At the AFQMC on cohesion (against r2SCAN) level, LiScRhSb (F-43m) shows a ΔE_coh (AFQMC − DFT) of 0.17 eV atom⁻¹. According to AFQMC on cohesion (against r2SCAN), Au3BO4 (C2) has a ΔE_coh (AFQMC − DFT) of -0.14 eV atom⁻¹. At the AFQMC on cohesion (against r2SCAN) level, MoB2O6 (C2) shows a ΔE_coh (AFQMC − DFT) of -0.08 eV atom⁻¹. At the AFQMC on cohesion (against r2SCAN+rVV10) level, Rb2MgBr4 (I4/mmm) shows a ΔE_coh (AFQMC − DFT) of -0.05 eV atom⁻¹. According to AFQMC on cohesion (against r2SCAN+rVV10), CsAgMoS4 (I-4) has a ΔE_coh (AFQMC − DFT) of -0.07 eV atom⁻¹. At the AFQMC on cohesion (against r2SCAN) level, CaZr(BO3)2 (R-3) shows a ΔE_coh (AFQMC − DFT) of -0.03 eV atom⁻¹. According to AFQMC on cohesion (against r2SCAN), elpasolite Rb2NaAlF6 (Fm-3m) has a ΔE_coh (AFQMC − DFT) of 0.03 eV atom⁻¹. At the AFQMC on cohesion (against r2SCAN) level, BaCuTeF (P4/nmm) shows a ΔE_coh (AFQMC − DFT) of -0.10 eV atom⁻¹. At the AFQMC on cohesion (against r2SCAN) level, SrScIO6 (P312) shows a ΔE_coh (AFQMC − DFT) of -0.06 eV atom⁻¹. According to AFQMC on cohesion (against r2SCAN), RbTlO2 (I-42d) has a ΔE_coh (AFQMC − DFT) of 0.05 eV atom⁻¹. According to AFQMC on cohesion (against r2SCAN), Be4SiC3 (I-4m2) has a ΔE_coh (AFQMC − DFT) of -0.13 eV atom⁻¹. At the AFQMC on cohesion (against r2SCAN) level, AlGeO3 (P-31m) shows a ΔE_coh (AFQMC − DFT) of 0.03 eV atom⁻¹. At the AFQMC on cohesion (against r2SCAN) level, CaTiN2 (Pmmn) shows a ΔE_coh (AFQMC − DFT) of -0.22 eV atom⁻¹. According to AFQMC on cohesion (against r2SCAN), fluorite CdF2 has a ΔE_coh (AFQMC − DFT) of -0.01 eV atom⁻¹. According to AFQMC on cohesion (against r2SCAN+rVV10), MgAlAsTe (P3m1) has a ΔE_coh (AFQMC − DFT) of -0.11 eV atom⁻¹. According to AFQMC on cohesion (against r2SCAN+rVV10), RbAgMoS4 (I-4) has a ΔE_coh (AFQMC − DFT) of -0.07 eV atom⁻¹.